Simulation summary

crystal  space group  case  method  remark  result
monoclinic Sb$_{2}$O$_{3}$  P2$_{1}$/m  P = 2 GPa  r2SCAN+D3(BJ)  doubtful  hole eff. mass (directional harmonic avg.) 1.041 m_0
monoclinic PdCoNi$_{2}$B$_{4}$  Pm  -  PBEsol  -  average of the 7 shortest interatomic distances from the Pd site 2.266 Å
orthorhombic Li$_{2}$ScInS$_{4}$  P222$_{1}$  -  PBEsol  -  formation energy from the elements -1.26 eV per atom
cubic FeRh$_{2}$In  Pm$\bar{3}$m  -  LDA  -  near-Fermi-level density of states (DOS, window half-width ≈ 0.4 eV) 0.812 states/eV per atom; spin polarisation in the vicinity of the Fermi level -62.80 %; maximum local spin moment 3.179 μ_B
monoclinic Na$_{2}$YScTe$_{4}$  P2/m  -  PBEsol  -  volume per atom 29.4 Å³ per atom
rhombohedral CoNi$_{3}$Pd$_{4}$  R3m  -  r2SCAN  -  magnetic moment 0.72 μB/atom
Pt2Ni2CuRu3  I4mm  -  LDA  -  near-Fermi-level density of states (DOS, window half-width ≈ 0.2 eV) 1.488 states/eV per atom
orthorhombic CN  Pnnm  P = 4 GPa  HSE06  -  computed band-gap energy 5.42 eV
monoclinic WCo$_{2}$  C2/m  -  r2SCAN  doubtful: the run may have ended in a false, metastable or unconverged electronic or spin state  B$_{0}$ 302 GPa
monoclinic Pb$_{2}$Hf$_{2}$ZrO$_{8}$  C2/m  P = 15 GPa  HSE06  -  strong-absorption onset (α = 10 μm⁻¹) 4.909 eV; spectral reflectance at 589 nm 13.77 %; 589 nm refractive index 2.180; imaginary part of the refractive index at 589 nm 0.000; 193 nm refractive index 2.678; imaginary part of the refractive index at 193 nm 0.700
Na6Si2O7  P2/c  -1% biaxial strain in the (001) plane  HSE06  -  computed minimum direct band gap 5.119 eV
monoclinic TiMoPd$_{4}$  C2/m  -  PBEsol  without LO-TO splitting  highest Γ-point phonon frequency 241 cm-1
rhombohedral In$_{4}$Al$_{3}$P$_{5}$As$_{2}$  R3m  +1% axial strain in the [11$\bar{2}$0] direction  r2SCAN  -  volume per atom 24.2 Å³ per atom
monoclinic Zr$_{5}$CrN$_{6}$  C2/m  -  r2SCAN  not the ground state  near-Fermi-level density of states (DOS, window half-width ≈ 0.4 eV) 0.323 states/eV per atom; spin polarisation in the vicinity of the Fermi level 8.74 %; maximum local spin moment 2.616 μ_B
rhombohedral Sr$_{2}$LuIn$_{3}$O$_{8}$  R$\bar{3}$m  -  MACE-MPA-0 (machine-learned potential)  -  G$_{H}$ 32.76 GPa; VRH-averaged elastic modulus E 89.68 GPa; stiffness matrix element C11 172.0 GPa; stiffness matrix element C12 91.06 GPa; stiffness matrix element C13 78.66 GPa; stiffness matrix element C33 183.5 GPa
monoclinic Fe$_{2}$Pt$_{3}$Pd$_{7}$  C2/m  shear strain of +5.4% between the [010] and [100] directions  PBEsol+SOC  -  near-Fermi-level density of states (DOS, window half-width ≈ 0.4 eV) 1.056 states/eV per atom; maximum local spin moment 3.212 μ_B; largest absolute orbital contribution to an atom's magnetic moment 0.067 μ_B